Calculated properties

Task: estimate the HSE06@PBE result for a sheet of ZrS3 (space group P21/m) (1 layer).
Answer: electron affinity (EA) 4.33 eV

Task: estimate the hybrid DFT (HSE06) result for the (11-20) Zn2CdMg2Se5 surface (space group R3m, no. 160) (8.2 Å film).
Answer: electron affinity (EA) 3.52 eV

Task: estimate the HISS result for the (010) surface of Ca2MgWN4 (space group Pmn21) (12.8 Å film).
Answer: electron affinity (EA) 1.09 eV

Q: What does HSE12s give for the (110) GaCuZrSe3 surface (space group Cmcm, no. 63) (10.8 Å film)?
A: The electron affinity (EA) is 4.15 eV.

Q: What does DFT-PBEsol give for the (110) TlCl surface (space group Fm-3m, no. 225) (11.2 Å film)?
A: The electron affinity (EA) is 3.31 eV.

Q: What does hybrid DFT (HSE06) give for the (100) surface of Cs2PbCl2Br2 (space group I4/mmm) (8.4 Å film)?
A: The electron affinity (EA) is 2.27 eV.

Q: What does r²SCAN+D3(BJ)-ATM give for the (100) surface of K3OBr (space group P4/mbm) (14.5 Å film)?
A: The electron affinity (EA) is 0.62 eV.

Task: estimate the mBEEF result for the (11-20) surface of HgAsP (space group P3m1) (5.2 Å film).
Answer: electron affinity (EA) 3.82 eV

Q: What does DFT (LDA) give for neutral V(Se) (site 1 of 5) in a sheet of Ga5InTeSe5 (36-atom cell)?
A: The electron affinity (EA) is 4.76 eV.

Task: estimate the AM05 result for the (110) In2PAs surface (space group Pca2_1, no. 29) (10.3 Å film).
Answer: electron affinity (EA) 4.24 eV

Task: estimate the N12 result for the (010) BiPb2ScO6 surface (space group P2_1/c, no. 14) (11.7 Å film).
Answer: electron affinity (EA) 4.45 eV

Q: What does SCAN+rVV10 give for the (10-11) surface of Ba2SeH2 (space group P-3m1) (17.3 Å film)?
A: The electron affinity (EA) is 0.67 eV.